DFT results

Crystal & Space group & System & Functional & Remark & Result \\
\hline
anatase TiO2 & I41/amd & Cu on Ti's site, charge +1, spin 2, about Cs symmetry, nucleus: Cu with 6 O at 1.94 to 2.04 Å, part of the defect and with the most spin & DD-PBE0 on HSE06 geometries & not checked against measurements; a lower, rearranged state exists & quadrupole coupling eQVzz/h of ⁶³Cu -5.36 MHz \\
InGaZnO4 (amorphous, OH-terminated, rearranged) with Br substituted for OH at an areal density of 5.2 nm⁻² & - & in-plane supercell area: 1.16 nm2 & HSE06//r2SCAN+rVV10 & a rebuilt layer, which a real surface needn't reach; one patch of a glass that a learned potential made & highest occupied level of the slab's upper half (relative to vacuum) -7.77 eV; lowest unoccupied level of the slab's upper half (relative to vacuum) -4.85 eV \\
a-SiO2 (4.1 OH/nm²) & - & band of the rock of CH3 bonded to N (mixed with the symmetric N-C stretch of CH3 bonded to N; Si-N stretch of N bonded to two C and Si; the 5th highest in wavenumber of 6 such; one mode per cell) at the reacting site after the step O-H* + SiMe2(NMe2)2 → O-SiMe(NMe2)2* + CH4, slab model with a cell area of 1.5 nm² & r2SCAN+rVV10 & one small patch, and a learned potential made the glass; the product may have lower forms & share of the named motion in the band 41 % \\
amorphous In-Ga mixed oxide with a molar In-to-Ga ratio of 1:2 & - & O atom (bonded to 2 In and 2 Ga; 2.32 Å from the defect) at an O vacancy (charge 0; the missing O was bonded to 1 In and 2 Ga; nearest metals Ga at 1.4 Å, Ga at 2.0 Å, In at 2.1 Å, Ga at 3.4 Å and Ga at 3.4 Å) & HSE06 on r2SCAN geometries & such values missed their lab check; a learned potential made the glass & quadrupole coupling C_Q of ¹⁷O -4.34 MHz \\
gas-phase reaction ZnMe(OtBu) → ZnMe(OH) + Me2C=CH2 & - & - & transition-state theory on PBE0-D3(BJ) & not checked against measurements & log10 of the high-pressure rate constant in s⁻¹ (200 °C) -13.6; log10 of the high-pressure rate constant in s⁻¹ (300 °C) -8.8; log10 of the high-pressure rate constant in s⁻¹ (400 °C) -5.4 \\
SiF3-N(SiH3)2 + H2SO4 reaction in water (Si–N bond breaking, silicon nitride cluster model) & - & 3 additional explicit water molecules, 1 M preassociated etchant, associative pathway & ωB97M-V/C-PCM//B3LYP-D4 & this method missed its lab check; no saddle was found, so a constrained structure stands in for it & Gibbs energy of the first transition state relative to the separated reactants (Si-O forms, 25 °C) 46.5 kJ/mol \\
reaction [Co(H2O)6]²⁺ + CH3O3S⁻ ⇌ [Co(CH3O3S)(H2O)5]⁺ + H2O in aqueous solution & - & ligand, in any protonation state: methanesulfonate & r2SCAN-D4/SMD//B3LYP-D4 with no outer waters & the same calculation in ωB97M-V/SMD missed its lab check; the method's mean absolute error on like measurements is 8.8 log units & log10 of the binding constant at 25 °C 2.9 \\
the Σ15 (5-12)[11-2] symmetric tilt grain boundary in fcc Al & - & - & DFT (r2SCAN) & - & radius of the largest interstitial hole, to the nearest nucleus 2.41 Å \\
4H-silicon carbide & - & (P_C–V_C) defect complex, 4H polytype, charge -1, on the C site with 4 Si at 1.88 to 1.90 Å, atom: Si with 2 C at 2.23 to 2.29 Å, 1 P at 2.28 Å and 3 Si at 2.30 to 2.46 Å, 2.3 Å from the defect & HSE06 ΔSCF on r2SCAN geometries & such values missed their lab check; the frozen core may make Si's shifts 10 to 20% too large & core-level Si 2p binding-energy shift (relative to the same site in the perfect crystal) -1.22 eV; core-level Si 2p binding-energy shift (relative to the mean over Si's sites in the perfect crystal) -1.24 eV \\
regular Si-O bond near the interface of SiO2 on the polar faces of GaN & - & 1.3 Å into the amorphous SiO2 from interface 1, the Ga face, (0001), of GaN against SiO2, total charge 0, reaction: among the atoms of Si-O + H2, a step that breaks Ga-O and H-H and forms Ga-H and O-H & DFT (r2SCAN) & one path at one site in one model; a more direct path may be much lower; not checked against measurements & forward barrier 2.65 eV; reverse barrier 2.44 eV \\
reactant complex of the gas-phase ligand exchange Cu(acac)2 + SiH2Cl2 → Cu(acac)Cl + SiH2ClOC(CH3)(CHC(CH3)(O)) & - & doublet; acac: acetylacetonate & ωB97X-D3(BJ) & - & Cu-O distance (bond that the reaction breaks) 1.93 Å; Cu-O Mayer bond order (bond that the reaction breaks) 1.10; Si-Cl distance (bond that the reaction breaks) 2.05 Å; Si-Cl Mayer bond order (bond that the reaction breaks) 1.11; Cu-Cl distance (bond that the reaction forms) 2.90 Å; Cu-Cl Mayer bond order (bond that the reaction forms) 0.08 \\
amorphous Ta2O5 surface with an OH density of 4.7 nm⁻² & - & reaction Mo(C6H6)2 → Mo(C6H6)* + C6H6, in-plane cell area 1.27 nm², pressure of the gas 10 Pa & transition-state theory on r2SCAN+rVV10 & this method missed its lab check on sticking probabilities; a lower path may exist; a structure isn't fully relaxed; one patch of a glass that a learned potential made; the adsorbed product is no minimum; the products lie above the transition state; the slab has a lower form; with estimated vibrations & log10 of the net rate per site in s⁻¹, ignoring competing reactions (150 °C) -17.4; log10 of the net rate per site in s⁻¹, ignoring competing reactions (250 °C) -13.3; log10 of the net rate per site in s⁻¹, ignoring competing reactions (350 °C) -10.6; log10 of the net rate per site in s⁻¹, ignoring competing reactions (450 °C) -8.8 \\
gas-phase reaction TaF4(NEt2) → TaF4(NHEt) + C2H4 & - & - & transition-state theory on ωB97M(2)//PBE0-D3(BJ) & not checked against measurements & log10 of the high-pressure rate constant in s⁻¹ (200 °C) -18.2; log10 of the high-pressure rate constant in s⁻¹ (300 °C) -12.6; log10 of the high-pressure rate constant in s⁻¹ (400 °C) -8.6 \\
diamond cubic silicon & #227 & (C_Si–Sn_Si) defect complex, charge 0, C3v symmetry, local vibrational mode: the highest of 2, 2-fold degenerate & HSE06 at r2SCAN's lattice & - & harmonic wavenumber (64-site cell, one k-point) 646 cm-1 \\
gold & #225 & cleavage fracture on (111) planes, cut across the 2.38 Å interlayer gap & DFT (r2SCAN) & - & density of broken bonds 40.7 per nm²; longitudinal elastic stiffness along the plane's normal 185 GPa \\
TeEt2 adsorbed on bare Cu(111) & - & non-dissociative adsorption, θ = 1.14 nm⁻² & vdW-DF2 & - & shortest bond from adsorbate Te to surface Cu 2.74 Å \\
Cl on O's site in amorphous Ga-Zn oxide (Ga:Zn = 1:2) & - & charge -1, as a chloride ion, with two electrons trapped near it, with Cl bonded to Ga at 2.26 Å, Zn at 2.39 Å, Zn at 2.79 Å & DFT (r2SCAN) & a learned potential made the glass; in a larger cell the conduction band may take its electrons & highest harmonic wavenumber of the defect's atoms, with the host held 295 cm-1; Bader charge of that Cl -0.67 e \\
a-In–Ga–Zn–O with cation ratio In:Ga:Zn = 4:1:1 & - & O atom (of a hydroxyl; neighbours In at 2.17 Å (which has 5 O), In at 2.24 Å (6 O), In at 2.33 Å (6 O); H at 0.977 Å; 0.98 Å from the defect) at interstitial H (charge +1; as a hydroxyl; nearest metals In at 2.5 Å, In at 2.6 Å, In at 2.8 Å, Ga at 3.1 Å and In at 3.1 Å) & r2SCAN with a full core hole & such values missed their lab check; a learned potential made the glass & shift of the onset of the O K-edge absorption (relative to the same atom without the defect) 2.19 eV; shift of the centroid of the O K-edge absorption (relative to the same atom without the defect) 0.75 eV \\
fluorinated m-HfO2(-111), F areal density 18.3 × 10¹⁴ cm⁻² & - & etch step *HfF5 + HCl(g) → *HfF5-Cl + H (on 1 F) (HCl splitting its H-Cl bond), in-plane supercell area: 1.31 nm2 & r2SCAN+rVV10 & other bonds change too; the product isn't quite the equation's; the surface is metastable, as it has a lower form & zero-point correction to the reaction energy (from the separated reactants to the product) 0.13 eV \\
titanium nitride & #225 & freestanding nanowire (growth direction [111], diameter 0.94 nm), wire stoichiometry Ti27N27, 54 atoms in the 1D unit cell, temperature 300 K, axial current flow & DFT (r2SCAN) & not checked against measurements; magnetic here, unlike the bulk, perhaps spuriously; functionals differ widely on its moments; the k-mesh may miscount a channel & ballistic conductance 1.78 G₀; ballistic conductance per cross-sectional area 0.197 ×10¹⁵ S/m²; ratio to the bulk's ballistic conductance per area 0.149; ratio to the bulk's conductivity (at the same constant relaxation time) 0.0391; share of the ballistic conductance in the majority spin channel 51 % \\
fcc iridium & - & point defect Pd_Ir & DFT (PBEsol) & this method missed its lab check & isotropic principal value of the elastic dipole (positive if it expands the crystal) 0.9 eV \\
gaseous W(NH2)3 & - & name: triamidotungsten & B2GP-PLYP-D3(BJ)//ωB97X-D3(BJ) & not checked against measurements; spin-contaminated & vertical electron affinity 0.19 eV; adiabatic electron affinity 0.24 eV; anion vertical detachment energy 0.22 eV \\
[Hf(NO3)(OH)(H2O)5]²⁺(aq) & - & dodecahedral, singlet, ligand bound by 2 O; ligand, in any protonation state: nitrate & B3LYP-D4/C-PCM with no outer waters & - & highest harmonic wavenumber 3830 cm-1 \\
N loss from CH2CN⁺ to give CH2C⁺ in the gas phase & - & parent molecule: cyanomethyl radical & ωB97M-V//ωB97X-D3(BJ) & not checked against measurements & dissociation energy at 0 K 7.38 eV \\
Y-substituted polar orthorhombic Hf0.5Zr0.5O2 with Y on 6.25% of cation sites and 1.56% of the O sites vacant to compensate it & - & (111) film, +2% biaxial strain, Hf15Zr15Y2O63 SQS cell, single domain, axis 1 = long axis, axis 3 ∥ P (fluorite reference) & r2SCAN+rVV10 & not checked against measurements & elastic constant C44 79 GPa; elastic constant C55 59 GPa; elastic constant C66 99 GPa \\
decomposition of SiHCl* into SiCl* and H* over the Mo/Si-terminated (110) facet of MoSi2 in its tetragonal phase & - & - & rev-vdW-DF2 & not checked against measurements & reaction energy (each species adsorbed separately) 0.07 eV \\
(CH3)3CN* → CH3C(CH2)(CH3)N* + H* on the Al-terminated Al3Ta(110) surface & - & - & rev-vdW-DF2 & not checked against measurements & reaction energy (each species adsorbed separately) 0.88 eV \\
a-In–Ga–Zn–O with cation ratio In:Ga:Zn = 10:1:1 & - & In atom (neighbours O at 2.04, 2.11, 2.14, 2.19 and 2.19 Å; nearest metal In at 3.11 Å; 2.82 Å from the defect) at interstitial H (charge 0; as H on metal; nearest metals Zn at 1.7 Å, In at 2.2 Å, In at 2.8 Å, In at 3.0 Å and Ga at 3.2 Å) & DFT (r2SCAN) & a learned potential made the glass; the structure isn't a minimum in HSE06; this form is never the stable one in HSE06 & net s spin on the atom (in its PAW sphere) -0.001 electrons; net p spin on the atom (in its PAW sphere) -0.002 electrons; net d spin on the atom (in its PAW sphere) 0.000 electrons \\
rhodium & #225 & Rh-site Si impurity at the edge dislocation (b = 1/2⟨110⟩), b = 1/2⟨110⟩, line direction ⟨112⟩, slip plane (111), defect spacing of 9.3 Å along the line & RPBE on PBEsol geometries & the same calculation in r2SCAN missed its lab check in other metals & binding energy to the dislocation (positive if they attract) 0.58 eV \\
clean W(110) surface & - & C atom (in C6H18HfN3; bonded to 3 H and N; one of 6 alike) of the adsorbed product of the step Hf(NMe2)4 → Hf(NMe2)3* + NMe2*, adsorption density 0.88 nm⁻² & r2SCAN+rVV10 & the product may have lower forms & shortest bond length C-H 1.10 Å; longest bond length C-H 1.11 Å; bond length C-N 1.47 Å; height above the adsorbate-free surface's top heavy atom 2.9 Å \\
Al(CH3CH(CH2)CH3)F/RuAl(100) (Al termination) & - & - & RPBE//rev-vdW-DF2 & the same calculation in rev-vdW-DF2 missed its lab check & formation energy (against Al(s), CH4(g), HF(g) and H2(g)) 1.52 eV \\
the gas-phase reaction MoOCl4 + Si(OH)(OSiH3)3 → Mo(OSi(OSiH3)3)(OH)Cl4 & - & second reactant: a molecular model of a lone silanol; surface modeled: silica & ωB97M-V//ωB97X-D3(BJ) (ωB97X-V for some structures) & not checked against measurements & activation enthalpy at 298 K (from separated reactants, singlet path) 95.6 kJ/mol \\